Hf0.5Zr0.5O2 + 12.5 at.% Ga + 12.5 at.% Nb (cation basis), orthorhombic Pbca, antipolar, zero pressure, one Hf12Zr12Ga4Nb4O64 SQS
functional: DFT-LDA
remark: not checked against measurements
energy relative to the polar Pca21 phase: 8.0 meV per formula unit

dual cation-doped m-Hf0.5Zr0.5O2 (P21/c) with Al on 6.25% and Ge on 3.12% of cation sites and charge-compensating vacancies on 1.56% of O sites, zero pressure, one Zr15Hf14Al2GeO63 SQS
functional: DFT-LDA
remark: not checked against measurements
energy relative to the polar Pca21 phase: -27.9 meV per formula unit

P21/c Hf0.5Zr0.5O2 with 9.38% of the cations replaced by Zn, charge-balanced by O vacancies at 4.69% site concentration, zero pressure, one Zr15Hf14Zn3O61 SQS
functional: GGA-PBEsol
remark: not checked against measurements
energy relative to the polar Pca21 phase: -46.5 meV per formula unit

dual cation-doped m-HfO2 (P21/c) with La on 6.25% and Y on 6.25% of cation sites and charge-compensating vacancies on 3.12% of O sites, zero pressure, one Hf28La2Y2O62 SQS
functional: HSE06 on r²SCAN+rVV10 geometries
remark: not checked against measurements
energy relative to the polar Pca21 phase: -32.1 meV per formula unit

antipolar Pbca phase of HfO2 with uncompensated oxygen vacancies at 6.25% of the oxygen sites, Hf32O60 supercell, zero stress
functional: r²SCAN
remark: not checked against measurements
energy relative to the polar Pca21 phase: -15.8 meV per formula unit

Hf0.5Zr0.5O2 in the antipolar Pbca structure with a cation-site Ge doping level of 3.12%, zero pressure, one Zr16Hf15GeO64 SQS
functional: HSE06 on r²SCAN+rVV10 geometries
remark: not checked against measurements
energy relative to the polar Pca21 phase: 6.2 meV per formula unit

tetragonal (P42/nmc) Hf0.5Zr0.5O2:In with In at a cation-site fraction of 12.5% and compensating V_O at an O-site fraction of 3.12%, zero pressure, one Hf14Zr14In4O62 SQS
functional: r²SCAN
remark: the same calculation in r2SCAN+rVV10 missed its lab check; the tetragonal cell has distorted in this method
energy relative to the polar Pca21 phase: 6.8 meV per formula unit

tetragonal (P42/nmc) HfO2:Ca with Ca at a cation-site fraction of 9.38% and compensating V_O at an O-site fraction of 4.69%, zero pressure, one Hf29Ca3O61 SQS
functional: GGA-PBEsol
remark: the same calculation in r2SCAN+rVV10 missed its lab check; the polar phase is strongly distorted; a more distorted form of the stress-free polar phase is lower; the tetragonal cell is distorted, and is tetragonal only on average; nearer to cubic than to tetragonal
energy relative to the polar Pca21 phase: -49.2 meV per formula unit

monoclinic P21/c phase of ZrO2 with 3.12 cat.% Sn and an uncompensated O-vacancy site fraction of 3.12%, zero pressure, one Zr31SnO62 SQS
functional: DFT-LDA
remark: not checked against measurements
energy relative to the polar Pca21 phase: -40.9 meV per formula unit

tetragonal (P42/nmc) Hf0.5Zr0.5O2:Ga with Ga at a cation-site fraction of 12.5% and compensating V_O at an O-site fraction of 3.12%, zero pressure, one Hf14Zr14Ga4O62 SQS
functional: HSE06 on r²SCAN+rVV10 geometries
remark: the same calculation in r2SCAN+rVV10 missed its lab check; the tetragonal cell is distorted, and is tetragonal only on average
energy relative to the polar Pca21 phase: -26.7 meV per formula unit

tetragonal (P42/nmc) Hf0.5Zr0.5O2 with Ca on 6.25% of the cation sites and compensating vacancies on 3.12% of the O sites, stress-free, one quasi-random Hf15Zr15Ca2O62 cell
functional: HSE06 on r²SCAN+rVV10 geometries
remark: the same calculation in r2SCAN+rVV10 missed its lab check; the tetragonal cell is distorted, and is tetragonal only on average
energy relative to the polar Pca21 phase: -18.0 meV per formula unit

tetragonal (P42/nmc) Hf0.5Zr0.5O2 with In on 18.8% of the cation sites and compensating vacancies on 4.69% of the O sites, stress-free, one quasi-random Hf13Zr13In6O61 cell
functional: GGA-PBEsol
remark: the same calculation in r2SCAN+rVV10 missed its lab check; the polar phase is strongly distorted; a more distorted form of the stress-free polar phase is lower; the tetragonal cell is distorted, and is tetragonal only on average; nearer to cubic than to tetragonal
energy relative to the polar Pca21 phase: -42.7 meV per formula unit